Calculated properties

compound; space group; case; method; remark; result
tetragonal WSi2; I4/mmm, #139; substrate-free layer, 1.14 nm thick, parallel to the (110) plane, 5 atomic layers, with 5.6 H atoms/nm² adsorbed in an ordered layer on the top face; PBEsol on rescaled r2SCAN geometries; this method missed its lab check on elements' work functions; work function Φ averaged over both faces 4.79 eV
tetragonal NbAs; I41md, #109; substrate-free layer, 2.95 nm thick, parallel to the (001) plane, 20 atomic layers, unlike faces with the top one Nb-terminated, with 8.3 O atoms/nm² adsorbed in an ordered layer on the top face; RPBE on rescaled r2SCAN geometries; this method missed its lab check on elements' work functions; work function Φ averaged over both faces 5.02 eV
initially bare Rh(100), after adsorbing 7.0 Br per nm²; -; 1.15 nm² cell; rev-vdW-DF2//r2SCAN+rVV10; "its electronic state is in doubt; r2SCAN+rVV10 missed its lab check on level shifts; r2SCAN+rVV10's magnetism here may be an artefact"; "electronic work function 4.50 eV; change in work function from the unmodified surface -0.88 eV"
Co; P63/mmc; free-standing 2.38 nm thick (0001) film, 12 atomic layers; r2SCAN on rescaled PBEsol geometries; this method missed its lab check on elements' work functions; workfunction ϕ 4.95 eV
cubic Mo3Al; Pm-3n, #223; suspended 0.97 nm diameter [100]-oriented nanowire, 24 atoms per repeat, as Al6Mo18; r2SCAN; "this method missed its lab check on elements' work functions; magnetic here, unlike the bulk, perhaps spuriously"; workfunction ϕ 4.21 eV
TaP; I41md; free-standing 1.14 nm thick (001) film, 8 atomic layers, unlike faces with the top one Ta-terminated, with 9 H atoms/nm² adsorbed in an ordered layer on the top face; RPBE on rescaled r2SCAN geometries; this method missed its lab check on elements' work functions; work function Φ averaged over both faces 5.16 eV
Al3Ti; I4/mmm; free-standing 0.91 nm thick (112) film, D022 structure, 4 atomic layers; RPBE on rescaled r2SCAN geometries; this method missed its lab check on elements' work functions; workfunction ϕ 4.08 eV
Al2Sc; Fd-3m; free-standing 1.09 nm thick (111) film, 9 atomic layers, both faces Al-terminated and cut 1.64 Å above the next Sc layer; RPBE on rescaled r2SCAN geometries; this method missed its lab check on elements' work functions; workfunction ϕ 4.22 eV